DFT results

formula & space group & system & method & remark & substitution energy E_sub [eV] \\
\hline
Mg6ZnAl & P-6m2 & Ge substituting for Al, 1 in 6 & PBEsol & - & -0.42 \\
2H-WS₂ & - & Sn substituting for S (Sn_S), substitution level 1/16 & rev-vdW-DF2 & - & 3.38 \\
V₅TiSb₂ & P-4m2 & In substituting for Sb (In_Sb), substitution level 1/8 & optB88-vdW & doubtful: it includes the strain energy of another functional's geometry & 1.12 \\
In₂AuNi₂ & P3m1 & Pd substituting for Au (Pd_Au) (6-fold site), substitution level 1/6 & r²SCAN & - & 0.02 \\
Co₂BiF₉ & P321 & Cl substituting for F (Cl_F) (next to 1 Co), substitution level 1/27 & PBEsol & not the ground state & 1.98 \\
Pd₃Ge & I4/mcm & Cu substituting for Pd (Cu_Pd) (13-fold site), substitution level 1/24 & PBEsol & - & 0.46 \\
Ga₂NP & R3m & Al substituting for Ga (Al_Ga) (next to 4 N), substitution level 1/16 & BEEF-vdW & - & -1.49 \\
Al₂Ag₂Co & I4mm & In substituting for Al (In_Al) (12-fold site), substitution level 1/10 & r²SCAN+rVV10 & - & 0.30 \\
GaAg₂Ba₄ & R-3m & Pt substituting for Ag (Pt_Ag), substitution level 1/8 & MACE-MPA-0 (machine-learned potential) & - & -1.11 \\
AgCuIn4 & Fmmm & Li substituting for Cu, 1 in 4 & r²SCAN & - & -0.48 \\
RhIrBaB₂ & I-4m2 & S substituting for B (S_B), substitution level 1/10 & vdW-DF3-opt2 & - & -0.75 \\
LiCl₂ & P-1 & Na substituting for Li (Na_Li), substitution level 1/8 & LDA & doubtful: it includes the strain energy of another functional's geometry & 0.40 \\
Hf2ZrNbS8 & P3m1 & Br substituting for S (site 1 of 8), 1 in 32 & HSE06+D3(BJ) & doubtful: it includes the strain energy of another functional's geometry & 0.50 \\
Ag2CdSiS4 & Pmn21 & Sn substituting for Si, 1 in 4 & r²SCAN & - & 1.05 \\
VBiZn₂O₆ & P-1 & Cd substituting for Bi (Cd_Bi), substitution level 1/4 & r²SCAN & - & 2.25 \\
Fe₂CrMgB₄ & Pmmm & N substituting for B (N_B) (3-fold site), substitution level 1/16 & MACE-MPA-0 (machine-learned potential) & - & 1.90 \\